Calculated properties

AMSET without the carriers' screening of phonons (r2SCAN's bands fitted to HSE06's, with spin-orbit coupling) gives trigonal CsKAg₂Te₂ in P3̄m1 (temperature: 300, bands: hse06, carriers: holes, doping: 19) a μ_h (AMSET, 300 K) of 90 cm²/Vs, an AMSET hole mobility along the second-best axis at 300 K of 132 cm²/Vs, a relative contribution of polar optical phonons to hole scattering in the pure crystal at 300 K of 98 %, a polar optical phonon scattering rate of holes in the pure crystal at 300 K of 82.2 per ps, a μ_p from AMSET at 300 K and 10¹⁹ holes/cm³ of 62 cm²/Vs and a p-type conductivity at p = 10¹⁹ cm⁻³ and 300 K (AMSET) of 99 S/cm.
AMSET without the carriers' screening of phonons (r2SCAN's bands fitted to HSE06's, with spin-orbit coupling) gives AgCuCdSiS4 in I-4 a μ_h (AMSET, 300 K) of 16 cm²/Vs, a maximum p-type power factor at 300 K from AMSET of 9.4 μW/(cm K²), a thermoelectric power from AMSET for 10¹⁹ holes/cm³ at 300 K of 395 uV/K, a maximum p-type thermoelectric figure of merit at 300 K (assumed κ_L) of 0.23, an AMSET hole mobility along the second-best axis at 300 K of 16 cm²/Vs and a polar optical phonon scattering rate of holes in the pure crystal at 300 K of 87.6 per ps.
AMSET (r2SCAN's bands fitted to HSE06's, with spin-orbit coupling) predicts that TiNb3O6 in R-3 has a μ_h (AMSET, 300 K) of 14.91 cm²/Vs, a maximum p-type power factor at 300 K from AMSET of 19.2 μW/(cm K²), a thermoelectric power from AMSET for 10¹⁹ holes/cm³ at 300 K of 411 uV/K, a maximum p-type thermoelectric figure of merit at 300 K (assumed κ_L) of 0.38, an AMSET hole mobility along the second-best axis at 300 K of 21 cm²/Vs and a polar optical phonon scattering rate of holes in the pure crystal at 300 K of 37.1 per ps.
AMSET without the carriers' screening of phonons (r2SCAN's bands fitted to HSE06's, with spin-orbit coupling) gives orthorhombic CuHg₂AlTe₄ in Pmn2₁ a μ_h (AMSET, 300 K) of 69 cm²/Vs, a maximum p-type power factor at 300 K from AMSET of 7.3 μW/(cm K²), a thermoelectric power from AMSET for 10¹⁹ holes/cm³ at 300 K of 203 uV/K, a maximum p-type thermoelectric figure of merit at 300 K (assumed κ_L) of 0.15, an AMSET hole mobility along the second-best axis at 300 K of 59 cm²/Vs and a polar optical phonon scattering rate of holes in the pure crystal at 300 K of 60.5 per ps.